Compound, Case, Functional, Remark, Result
"Tl-doped 4H-SiC (P6₃mc, 1.3×10²¹ cm⁻³, 2.78% of C sites substituted)", "ordered array of neutral impurities on hexagonal (h) sites, 4 nearest-neighbor Si, pure host's r2SCAN lattice, local symmetry 3m, spin-orbit coupling neglected", TASK on r2SCAN geometries, "not checked against measurements; another form is close in energy, and other methods may prefer it", total magnetization per dopant atom 0.60 μ_B; Tl magnetic moment 0.13 μ_B; magnetic moment μNN on the neighbors of Tl 0.11 μ_B
solid Cr(C15H39N4Si3) (C15H39N4Si3 has SMILES C[Si](C)(C)[N-]CCN(CC[N-][Si](C)(C)C)CC[N-][Si](C)(C)C), "crystalline molecular solid, P21/c symmetry, primitive-cell Z = 4", r2SCAN-D4//rev-vdW-DF2, the same calculation in rev-vdW-DF2 missed its lab check on differences between like compounds, "energy of sublimation in the static-lattice approximation 105.1 kJ/mol; latent heat of sublimation at 298 K, estimated by subtracting 2RT from the static energy 100.1 kJ/mol; D4 dispersion correction to the static sublimation energy 84.2 kJ/mol"
MoBr4/SiH4/H2 thermal ALD of MoSi2 on Mo/Si-terminated tetragonal MoSi2(110), "doses: 10 Pa for 2 s then 100 Pa for 10 s then 100 Pa for 10 s, with 5 s purges", a mean-field microkinetic model on rev-vdW-DF2 (worse than guessing on published processes), "this model missed its lab check; growth from the precursor alone may be false; a dose's limit may be the assumed depth at some temperatures; near this end, the outcome rests on a by-product's vapour pressure, which is very unsure", "lower bound of the atomic layer deposition temperature window, scanned over 50–400 °C 350 °C; ALD process window, max. temperature (50–400 °C scanned) 400 °C"
non-crystalline In–Ga–Zn oxide with [In]:[Ga]:[Zn] = 2:1:2, "In atom (bonded to 5 O; 2.68 Å from the defect) at interstitial H (charge +1; as a hydroxyl; nearest metals Zn at 2.3 Å, Ga at 2.5 Å, Zn at 2.5 Å, In at 2.7 Å and Ga at 2.9 Å)", r2SCAN meta-GGA, "not checked against measurements; a learned potential made the glass; without the cell's charged background, about 0.2 eV higher per unit of positive charge; with the core hole its sign may differ", initial-state chemical shift of the In 1s binding energy from its mean in the defect-free film 0.00 eV; change in the atom's initial-state In 1s binding energy on introducing the defect 0.03 eV
"BaTiO3 (perovskite, 8 f.u.) with Ca-for-Ti substitution (×1) and O vacancy (×1)", "most favorable arrangement found, cell and ions relaxed, space group P1, referred to pseudo-cubic axes a ≤ b ≤ c", r2SCAN+rVV10, not checked against measurements; functionals give different space groups; includes local shifts around the defects, mean Ti polar displacement along the c axis 0.181 Å
clean monoclinic HfO2(001) surface, "surface Hf atom (bonded to 5 O, and to 2 O of the adsorbate; 0.8 Å below the adsorbate-free surface's top heavy atom) beside reacted Si(OEt)4 (split into C6H15O3Si (on Hf and O) and C2H5O (on Hf)), adsorption density 0.95 nm⁻²", HSE06 ΔSCF on r2SCAN+rVV10 geometries, "its lab check passed, but had no case like this; the surface is metastable, as it has a lower form; its calibration, in a metal, may not carry over; other products may be lower; less sure for a transition metal in a compound", "EB(Hf 4f7/2) (adsorbate-free surface E_vac = 0, calibrated to one experimental line) 22.34 eV"
N_Si–H complex near the SiO2/Si(001) interface (model 3), "0.8 Å deep in a-SiO2, measured from interface 1", r2SCAN meta-GGA, one site in one model; includes a wider rearrangement of the stack; its rebonding leaves an atom further out short of a bond; not checked against measurements, "E_bind (EF at Si VBM, relative to interstitial H at 8.3 Å depth in Si, positive = bound) 1.76 eV; binding energy Eb vs. H_i located 8.3 Å into the Si (EF at mid-gap of Si, positive = bound) 2.26 eV; Eb (relative to H_i at 8.3 Å depth in Si, EF = EC of Si, positive if bound) 2.09 eV"
elementary step SiCl2I* + * → SiCl2* + I* on Mo5Si3(110) with Si termination, -, harmonic transition-state theory on RPBE//rev-vdW-DF2, the saddle is mainly another motion than the bond's breaking, "decadic logarithm of the forward rate coefficient in s⁻¹ at 200 °C 13.0; decadic logarithm of the forward rate coefficient in s⁻¹ at 300 °C 13.1; decadic logarithm of the forward rate coefficient in s⁻¹ at 400 °C 13.1; common logarithm of the rate constant of the back reaction in s⁻¹ per site, at 300 °C and unit coverages -1.1"